Relaxed structures from a DFT study of Si on Al's site at the As core of the 30° Shockley partial in AlAs (F-43m)

They can include metastable forms and reference structures, such as a clean host or a free molecule. Learned potentials proposed many of the starting structures, and made any amorphous part.

The defect in the dipole's cell (Al287As288Si, charge -3), relaxed in r2SCAN:
576
Lattice="21.4726 -19.6914 0.9582 20.3661 19.6914 -0.876 0 0 16.0645" pbc="T T T"
As 12.518 9.412 -0.37
Al 14.851 10.224 -0.251
Al 28.784 10.265 -0.324
As 17.222 6.134 -0.204
As 24.199 6.134 -0.179
Al 19.544 6.948 -0.173
Al 26.509 6.96 -0.236
As 19.522 9.408 -0.186
As 26.479 9.414 -0.24
Al 21.844 10.231 -0.183
As 14.874 12.689 -0.226
Al 17.208 13.505 -0.152
Al 24.171 13.519 -0.179
Al 17.278 3.672 -0.138
Al 24.265 3.677 -0.123
As 21.849 12.689 -0.146
As 17.261 15.965 -0.061
As 24.2 15.975 -0.098
Al 15.108 0.394 0.01
Al 19.595 16.8 -0.036
As 12.822 -0.433 0.072
Al 12.956 -2.882 0.222
Al 26.908 -2.871 0.222
As 29.344 -6.967 0.391
Al 10.72 -6.162 0.408
As 10.681 -3.73 0.369
As 31.69 -3.604 0.371
Al 31.671 -6.093 0.478
As 8.412 -6.993 0.583
Al 6.159 -2.88 0.748
Al 34.044 -2.822 0.828
As 6.217 -0.392 0.999
Al 3.936 0.425 0.99
As 41.216 -0.428 1.081
Al 38.94 0.412 1.136
As 34.207 -0.376 1.226
As 4.234 2.874 1.234
Al 6.621 3.594 1.349
As 6.674 6.078 1.433
Al 34.545 3.756 1.475
As 34.587 6.205 1.505
As 32.237 3.023 1.632
Al 9.013 6.894 1.576
Al 11.346 10.248 1.616
As 11.435 2.791 1.696
As 13.707 6.12 1.716
Al 29.96 7.023 1.651
As 29.944 9.464 1.667
As 9.349 -0.543 1.826
Al 13.75 3.649 1.796
Al 27.728 3.687 1.824
As 20.718 6.131 1.84
As 27.67 6.147 1.766
Al 16.034 6.941 1.792
Al 23.032 6.95 1.829
As 16.023 9.406 1.768
As 23.001 9.405 1.82
Al 18.352 10.223 1.82
Al 25.316 10.229 1.777
As 25.306 12.676 1.813
As 30.079 -0.434 1.916
As 18.469 2.858 1.886
As 25.427 2.857 1.891
Al 20.781 3.673 1.898
As 18.365 12.684 1.856
Al 20.691 13.507 1.872
Al 23.057 16.8 1.932
As 16.31 -0.419 2.023
As 23.259 -0.429 2.033
Al 18.603 0.401 2.014
Al 25.562 0.399 2.001
As 20.731 15.964 1.957
Al 11.598 0.339 2.074
As 18.751 -16.816 2.214
Al 21.075 -15.992 2.19
Al 21.141 -6.155 2.245
As 14.132 -3.702 2.229
As 21.082 -3.697 2.168
Al 16.422 -2.873 2.164
Al 23.398 -2.886 2.179
As 21.148 -13.529 2.258
Al 16.532 -12.685 2.303
Al 23.48 -12.723 2.283
As 23.499 -10.259 2.296
As 16.534 -10.231 2.318
Al 18.849 -9.421 2.281
As 18.825 -6.965 2.252
As 25.82 -7 2.309
Al 14.178 -6.15 2.302
As 28.098 -3.702 2.272
Al 30.419 -2.838 2.307
Al 32.209 0.67 2.3
Al 25.836 -9.47 2.36
Al 11.897 -9.427 2.416
As 11.879 -6.988 2.401
Al 28.143 -6.164 2.374
Al 9.532 -2.894 2.402
As 30.5 -10.305 2.483
As 32.838 -6.958 2.518
Al 7.255 -6.196 2.613
Al 35.181 -6.166 2.731
As 7.261 -3.772 2.698
As 35.234 -3.703 2.818
Al 37.589 -2.89 2.916
As 2.775 -0.431 2.958
Si 7.469 0.255 3
Al 0.513 0.415 3.03
As 37.801 -0.434 3.13
Al 35.506 0.372 3.223
As 7.795 2.671 3.356
As 35.662 2.855 3.443
Al 33.432 7.022 3.528
As 10.171 6.021 3.612
As 12.51 9.394 3.646
Al 10.199 3.509 3.662
Al 31.145 3.834 3.672
As 31.106 6.267 3.657
Al 12.5 6.907 3.702
Al 28.784 10.265 3.695
As 14.967 2.854 3.83
As 28.892 2.861 3.821
As 17.224 6.133 3.811
As 24.199 6.135 3.836
Al 19.546 6.947 3.842
Al 26.509 6.966 3.778
As 19.522 9.406 3.829
As 26.478 9.418 3.776
Al 14.844 10.22 3.766
Al 21.843 10.228 3.833
As 14.867 12.69 3.792
Al 24.166 13.514 3.838
As 21.954 2.853 3.916
Al 17.282 3.672 3.877
Al 24.259 3.677 3.891
As 21.847 12.683 3.869
Al 17.204 13.506 3.868
As 24.197 15.962 3.911
As 19.782 -0.42 4.034
As 26.692 -0.428 4.041
Al 15.126 0.395 4.012
Al 22.083 0.396 4.025
Al 28.993 0.382 3.96
As 17.257 15.967 3.964
Al 19.596 16.8 3.985
As 12.852 -0.435 4.07
As 22.225 -16.816 4.189
Al 17.6 -15.995 4.237
Al 24.578 -16.01 4.223
As 17.597 -3.691 4.181
As 24.58 -3.712 4.21
Al 12.954 -2.885 4.231
Al 19.902 -2.876 4.162
Al 26.899 -2.877 4.245
As 17.672 -13.53 4.298
As 24.64 -13.545 4.294
Al 19.991 -12.712 4.272
As 20.007 -10.249 4.288
Al 15.372 -9.412 4.333
Al 22.33 -9.439 4.297
As 15.346 -6.962 4.308
As 22.312 -6.977 4.263
Al 24.639 -6.173 4.297
Al 17.654 -6.145 4.256
Al 27 -12.797 4.405
As 27.013 -10.308 4.382
As 13.061 -10.225 4.415
As 29.346 -6.97 4.405
Al 10.718 -6.174 4.42
As 10.684 -3.747 4.39
As 31.701 -3.599 4.383
Al 29.337 -9.455 4.469
Al 31.673 -6.092 4.491
As 8.406 -6.989 4.608
Al 6.142 -2.851 4.701
Al 34.079 -2.855 4.831
Al 4.063 0.362 4.913
Al 32.274 0.671 4.89
As 6.349 -0.434 4.961
As 41.21 -0.427 5.116
Al 38.919 0.408 5.178
As 34.407 -0.445 5.264
As 4.266 2.824 5.258
Al 6.671 3.454 5.44
Al 34.567 3.76 5.472
As 6.698 5.988 5.454
As 34.595 6.208 5.515
Al 9.011 6.885 5.592
Al 11.345 10.247 5.629
As 11.445 2.78 5.73
As 32.278 3.003 5.652
As 13.714 6.124 5.731
Al 29.955 7.034 5.683
As 29.942 9.472 5.692
Al 13.749 3.652 5.808
Al 27.719 3.692 5.814
As 27.666 6.152 5.779
Al 16.039 6.945 5.804
Al 23.036 6.953 5.845
As 16.028 9.409 5.781
As 23.005 9.409 5.837
Al 18.356 10.226 5.835
Al 25.32 10.238 5.795
As 25.313 12.687 5.83
As 9.398 -0.513 5.87
As 18.473 2.861 5.902
As 25.419 2.858 5.903
Al 20.785 3.674 5.915
As 20.721 6.133 5.856
As 18.372 12.686 5.87
Al 20.699 13.512 5.887
Al 23.081 16.807 5.946
As 16.317 -0.415 6.036
As 30.272 -0.368 5.96
Al 18.61 0.403 6.029
Al 25.53 0.399 6.027
As 20.75 15.969 5.972
As 23.237 -0.432 6.053
Al 11.627 0.302 6.073
As 18.746 -16.818 6.231
Al 21.075 -15.997 6.206
As 14.13 -3.697 6.244
As 21.079 -3.698 6.184
Al 16.422 -2.87 6.18
Al 23.393 -2.887 6.195
As 21.147 -13.532 6.274
Al 16.537 -12.682 6.318
Al 23.479 -12.721 6.297
As 23.501 -10.255 6.309
As 16.535 -10.229 6.334
Al 18.849 -9.42 6.297
As 18.824 -6.964 6.268
As 25.828 -6.989 6.32
Al 21.139 -6.155 6.261
Al 14.177 -6.146 6.319
As 28.123 -3.68 6.284
Al 30.449 -2.801 6.319
Al 25.838 -9.461 6.366
Al 11.897 -9.425 6.437
As 11.878 -6.986 6.42
Al 28.154 -6.149 6.387
Al 9.551 -2.846 6.402
As 30.499 -10.313 6.495
As 32.835 -6.959 6.533
Al 7.25 -6.142 6.632
As 7.25 -3.709 6.702
Al 35.178 -6.165 6.755
As 35.222 -3.701 6.858
Al 37.576 -2.882 6.94
As 2.888 -0.424 6.944
Al 0.597 0.404 7.025
As 37.752 -0.422 7.178
Al 35.458 0.437 7.304
As 7.921 2.742 7.509
As 35.661 2.897 7.47
Al 33.432 7.006 7.542
As 10.213 6.099 7.631
Al 10.233 3.616 7.682
Al 31.121 3.767 7.664
As 31.115 6.216 7.663
Al 12.532 6.948 7.717
As 12.526 9.425 7.662
Al 28.78 10.28 7.71
Al 8.259 0.257 7.841
As 14.971 2.861 7.846
As 28.856 2.884 7.828
As 17.227 6.139 7.827
Al 26.509 6.964 7.797
As 19.525 9.411 7.846
As 26.479 9.419 7.793
Al 14.859 10.232 7.78
Al 21.846 10.233 7.849
As 14.881 12.696 7.806
Al 29.024 0.432 7.911
As 21.959 2.855 7.935
Al 17.285 3.678 7.893
Al 24.265 3.68 7.909
As 24.199 6.137 7.853
Al 19.548 6.952 7.858
As 21.85 12.689 7.887
Al 17.215 13.511 7.88
Al 24.171 13.52 7.854
As 24.2 15.971 7.937
As 26.725 -0.418 8.029
Al 15.151 0.403 8.034
Al 22.08 0.397 8.048
As 17.272 15.969 7.971
Al 19.609 16.804 7.995
As 12.884 -0.432 8.087
As 19.781 -0.419 8.055
As 22.239 -16.822 8.198
Al 24.587 -16.015 8.22
As 17.598 -3.692 8.196
As 24.586 -3.705 8.223
Al 19.902 -2.875 8.179
Al 17.609 -15.987 8.257
As 17.674 -13.523 8.316
As 24.645 -13.547 8.298
Al 19.993 -12.708 8.287
As 20.009 -10.245 8.303
Al 15.37 -9.417 8.349
Al 22.332 -9.435 8.31
As 15.346 -6.966 8.322
As 22.315 -6.973 8.278
Al 24.642 -6.168 8.309
Al 17.653 -6.147 8.272
Al 12.963 -2.881 8.256
Al 26.907 -2.87 8.253
Al 27.002 -12.788 8.384
As 27.013 -10.301 8.381
As 13.06 -10.239 8.43
As 29.344 -6.97 8.419
Al 10.72 -6.172 8.438
As 10.69 -3.745 8.39
As 31.69 -3.605 8.402
Al 29.338 -9.454 8.478
Al 31.671 -6.093 8.508
As 8.404 -6.973 8.617
Al 6.15 -2.859 8.768
Al 34.045 -2.822 8.859
Al 4.026 0.423 8.986
As 6.262 -0.433 9.107
As 41.258 -0.425 9.101
Al 38.97 0.41 9.163
As 34.206 -0.376 9.259
As 4.285 2.878 9.269
Al 6.68 3.622 9.43
Al 34.546 3.756 9.507
As 6.685 6.105 9.466
As 34.587 6.205 9.538
Al 9.023 6.918 9.61
Al 11.353 10.26 9.648
As 11.466 2.833 9.744
As 32.238 3.024 9.663
As 13.724 6.142 9.75
Al 29.959 7.027 9.682
As 29.942 9.469 9.696
Al 13.776 3.674 9.832
As 27.67 6.149 9.798
Al 16.048 6.954 9.824
As 16.033 9.418 9.801
Al 25.321 10.239 9.811
As 25.316 12.689 9.847
As 30.079 -0.434 9.947
As 18.473 2.863 9.919
As 25.426 2.857 9.923
Al 20.784 3.677 9.931
Al 27.727 3.688 9.857
As 20.721 6.135 9.873
Al 23.036 6.956 9.862
As 23.006 9.411 9.853
Al 18.36 10.232 9.853
As 18.372 12.692 9.889
Al 20.699 13.516 9.905
As 9.467 -0.471 9.96
Al 25.561 0.399 10.033
As 20.744 15.974 9.993
Al 23.072 16.817 9.964
As 16.327 -0.415 10.059
As 23.257 -0.428 10.066
Al 11.71 0.385 10.072
Al 18.615 0.405 10.05
As 18.759 -16.817 10.243
Al 21.084 -15.996 10.214
As 21.082 -3.695 10.201
Al 16.428 -2.87 10.196
Al 23.398 -2.885 10.21
As 21.152 -13.532 10.285
Al 16.532 -12.685 10.336
Al 23.484 -12.722 10.304
As 23.5 -10.258 10.321
Al 18.849 -9.42 10.312
As 18.825 -6.963 10.284
As 25.82 -6.997 10.333
Al 14.181 -6.15 10.334
Al 21.141 -6.153 10.277
As 14.139 -3.702 10.261
As 28.098 -3.701 10.302
Al 30.419 -2.837 10.337
Al 32.208 0.671 10.331
As 16.534 -10.23 10.351
Al 25.836 -9.466 10.374
Al 11.898 -9.429 10.449
As 11.882 -6.991 10.432
Al 28.144 -6.163 10.402
Al 9.539 -2.885 10.391
As 30.506 -10.286 10.515
As 32.842 -6.948 10.549
Al 7.262 -6.163 10.656
As 7.257 -3.73 10.743
Al 35.186 -6.16 10.762
As 35.239 -3.698 10.849
Al 37.595 -2.886 10.945
As 2.836 -0.41 10.981
Al 0.555 0.413 11.057
As 37.812 -0.431 11.152
Al 7.554 0.289 11.249
Al 35.514 0.373 11.249
As 7.833 2.778 11.457
As 35.664 2.856 11.473
As 10.193 6.068 11.646
Al 33.433 7.023 11.561
Al 10.199 3.568 11.698
Al 31.146 3.834 11.703
As 31.107 6.267 11.686
Al 12.517 6.934 11.734
As 12.52 9.416 11.679
Al 28.787 10.267 11.725
As 17.23 6.139 11.845
Al 26.51 6.968 11.811
As 26.48 9.421 11.808
Al 14.853 10.233 11.798
As 14.873 12.7 11.824
As 14.976 2.861 11.868
As 21.955 2.854 11.949
As 28.892 2.861 11.853
Al 17.289 3.678 11.912
Al 24.26 3.678 11.924
As 24.2 6.136 11.868
Al 19.55 6.951 11.876
As 19.526 9.411 11.862
Al 21.847 10.232 11.866
As 21.85 12.688 11.903
Al 17.208 13.512 11.9
Al 24.169 13.52 11.87
Al 15.145 0.401 12.048
Al 28.994 0.382 11.992
As 17.26 15.973 11.997
As 24.198 15.972 11.951
Al 19.597 16.806 12.015
As 12.873 -0.428 12.104
As 19.782 -0.419 12.075
As 26.693 -0.428 12.073
Al 22.083 0.396 12.061
As 22.232 -16.814 12.216
Al 24.581 -16 12.232
As 17.599 -3.689 12.215
As 24.581 -3.712 12.241
Al 19.904 -2.875 12.196
Al 17.603 -15.996 12.264
As 17.674 -13.53 12.328
As 24.642 -13.533 12.317
Al 19.994 -12.712 12.299
As 20.009 -10.249 12.318
Al 22.332 -9.438 12.325
As 15.347 -6.961 12.341
As 22.313 -6.977 12.294
Al 24.64 -6.173 12.326
Al 17.655 -6.144 12.29
Al 12.961 -2.882 12.26
Al 26.9 -2.877 12.277
Al 26.989 -12.748 12.413
As 27.009 -10.271 12.405
As 13.062 -10.224 12.449
Al 15.373 -9.412 12.366
As 29.348 -6.958 12.437
Al 10.724 -6.166 12.444
As 10.686 -3.735 12.399
As 31.703 -3.594 12.414
Al 29.34 -9.44 12.499
Al 31.676 -6.085 12.523
As 8.413 -6.985 12.638
Al 6.145 -2.856 12.797
Al 34.081 -2.852 12.862
Al 32.275 0.672 12.919
Al 3.976 0.415 13.025
As 41.216 -0.421 13.134
As 6.216 -0.428 13.159
Al 38.922 0.41 13.201
As 34.409 -0.442 13.29
As 4.254 2.873 13.287
Al 6.642 3.615 13.427
Al 34.568 3.761 13.502
As 6.675 6.1 13.478
As 34.597 6.208 13.547
Al 9.015 6.911 13.621
As 32.28 3.003 13.683
Al 29.957 7.031 13.713
As 29.945 9.469 13.72
Al 11.349 10.257 13.663
As 9.437 -0.542 13.807
As 11.444 2.796 13.754
Al 13.752 3.658 13.843
Al 27.719 3.691 13.845
As 13.714 6.129 13.764
As 27.667 6.151 13.811
Al 16.04 6.946 13.838
As 16.028 9.411 13.814
Al 25.321 10.236 13.828
As 18.472 2.86 13.938
As 25.42 2.857 13.935
Al 20.785 3.674 13.95
As 20.72 6.133 13.89
Al 23.035 6.953 13.878
As 23.005 9.409 13.87
Al 18.356 10.226 13.868
As 18.37 12.686 13.903
As 25.314 12.686 13.862
Al 20.696 13.511 13.92
As 30.274 -0.366 13.992
As 20.741 15.969 14.007
Al 23.067 16.808 13.981
As 16.306 -0.414 14.084
As 23.239 -0.434 14.087
Al 11.632 0.331 14.089
Al 18.603 0.402 14.069
Al 25.532 0.398 14.06
Al 21.072 -15.993 14.229
As 21.08 -3.699 14.218
Al 16.421 -2.87 14.213
Al 23.395 -2.89 14.228
As 18.745 -16.817 14.26
As 21.147 -13.529 14.303
Al 16.539 -12.683 14.348
Al 23.478 -12.716 14.323
As 23.501 -10.251 14.34
Al 18.851 -9.421 14.328
As 18.825 -6.965 14.3
Al 21.141 -6.156 14.294
As 14.128 -3.695 14.277
As 28.124 -3.677 14.317
As 16.537 -10.229 14.366
Al 25.836 -9.45 14.4
As 25.828 -6.981 14.354
Al 14.178 -6.144 14.352
Al 28.155 -6.145 14.421
Al 9.553 -2.857 14.425
Al 30.45 -2.799 14.352
As 30.502 -10.292 14.529
Al 11.896 -9.419 14.468
As 11.876 -6.977 14.451
As 32.837 -6.951 14.566
Al 7.258 -6.165 14.67
Al 35.179 -6.161 14.788
As 7.268 -3.731 14.759
As 35.221 -3.698 14.89
Al 37.574 -2.879 14.971
As 2.812 -0.419 15.015
Al 0.537 0.414 15.077
As 37.749 -0.419 15.202
Al 7.663 0.299 15.182
Al 35.456 0.438 15.332
As 7.834 2.784 15.444
As 35.66 2.898 15.502
Al 33.433 7.008 15.573
Al 10.194 3.573 15.698
Al 31.123 3.766 15.696
As 10.191 6.068 15.659
As 31.116 6.215 15.695
Al 12.514 6.93 15.748
Al 29.026 0.433 15.944
As 14.962 2.853 15.88
As 28.857 2.884 15.86
As 21.959 2.853 15.967
As 19.779 -0.422 16.089
As 26.727 -0.419 16.061
Al 22.078 0.395 16.081
As 22.217 -16.814 16.232
Al 24.559 -15.996 16.246
As 17.596 -3.693 16.229
Al 19.901 -2.878 16.211
Al 17.608 -15.986 16.288
As 17.675 -13.522 16.347
As 24.635 -13.533 16.335
Al 19.994 -12.708 16.319
As 20.01 -10.246 16.336
Al 22.334 -9.437 16.345
As 22.316 -6.975 16.312
Al 24.643 -6.17 16.347
Al 17.653 -6.148 16.305
As 24.588 -3.707 16.257
Al 26.986 -12.759 16.432
As 27.007 -10.281 16.424
Al 15.37 -9.417 16.381
As 15.345 -6.966 16.355
As 13.059 -10.236 16.461
Al 29.338 -9.45 16.516
